orthorhombic Nb2WMoSe8 (Pmm2), -0.75% uniaxial strain along [001] by DFT-PBE (remark: doubtful: the average over energy may be far from the value at the Fermi level itself, and can even change the other way) -> density of states within about 0.4 eV of the Fermi energy 0.470 states/eV per atom
orthorhombic IrCo6 (Cmcm) by DFT (LDA) -> density of states within about 0.4 eV of the Fermi energy 1.458 states/eV per atom, spin polarisation near the Fermi level -30.67 %, highest spin moment of any atom 1.630 μ_B
orthorhombic V2O5 (Pmma), on the lattice of Ta2O5 by DFT (LDA) -> density of states within about 0.4 eV of the Fermi energy 0.222 states/eV per atom
monoclinic PbSi5Ge4C2 (Cm), +1.5% biaxial strain in the (001) plane, other dimensions held by DFT-r2SCAN -> density of states within about 0.4 eV of the Fermi energy 0.091 states/eV per atom, strain energy 5.686 meV atom⁻¹, average in-plane stress (tensile positive) 3.227 GPa
cementite (Fe3C) (Pnma), +2% uniaxial strain along [001], other dimensions held by DFT (LDA) -> density of states within about 0.4 eV of the Fermi energy 0.807 states/eV per atom, spin polarisation near the Fermi level -33.17 %, highest spin moment of any atom 2.115 μ_B
rhombohedral Sn3Si4C3Ge4 (R3m), at 4 GPa by DFT-r2SCAN -> density of states within about 0.4 eV of the Fermi energy 0.267 states/eV per atom
orthorhombic Mo2C by DFT-PBE -> density of states within about 0.4 eV of the Fermi energy 0.561 states/eV per atom
monoclinic Au3Ag4In5 (Cm), -2.25% biaxial strain in the (010) plane by optB88-vdW -> density of states within about 0.4 eV of the Fermi energy 0.310 states/eV per atom, average in-plane stress (tensile positive) -2.709 GPa
trigonal Ge7SiC8 (P3m1), +1.6% biaxial strain in the (0001) plane by GFN1-xTB (tight binding) -> density of states within about 0.4 eV of the Fermi energy 0.210 states/eV per atom, strain energy 4.972 meV atom⁻¹, average in-plane stress (tensile positive) 3.467 GPa
rhombohedral MgNi4S6 (R-3), -0.5% uniaxial strain along [0001] by DFT-r2SCAN -> density of states within about 0.4 eV of the Fermi energy 0.580 states/eV per atom, strain energy 0.176 meV atom⁻¹, tension-positive uniaxial stress -0.663 GPa
TiV2NbO8 (Cmm2), +1.12% shear strain between [001] and [100] by DFT-PBEsol -> density of states within about 0.4 eV of the Fermi energy 0.384 states/eV per atom, spin polarisation near the Fermi level 82.68 %, highest spin moment of any atom 1.374 μ_B, strain energy 0.447 meV atom⁻¹, shear component of the stress tensor 1.214 GPa
orthorhombic Ta2WMoS8 (Pmm2), +1.6% uniaxial strain along [100] by PBE+D3(BJ) -> density of states within about 0.4 eV of the Fermi energy 0.410 states/eV per atom, strain energy 2.822 meV atom⁻¹, tension-positive uniaxial stress 3.168 GPa